## intermediate in the aqueous cleavage of the In-N bond of [In(OH)3-NH2]⁻ (a cluster model of InN in an alkali) by HF with H3O⁺, 3 further explicit waters, etchant at 1 mol/L, its parts already together, a path on which the metal first binds the new group; at this point: with the bond whole and a new group other than water on the metal
ωB97M-V/SMD//B3LYP-D4 results
In-N Wiberg bond order (bond to the leaving group): 0.33
intrinsic atomic orbital charge on the central In: 1.58 e
intrinsic atomic orbital charge on the leaving N: -0.81 e
In-F Wiberg bond order (new bond): 0.42

## transition state in the aqueous cleavage of the In-N bond of InCl2(H2O)-NH2 (a cluster model of InN) by OH⁻, 3 further explicit waters, etchant at 1 mol/L, hydrolysis; at this point: In-N breaks
ωB97M-V/SMD//B3LYP-D4 results
In-N Wiberg bond order (bond to the leaving group): 0.08
intrinsic atomic orbital charge on the central In: 1.31 e
intrinsic atomic orbital charge on the leaving N: -0.84 e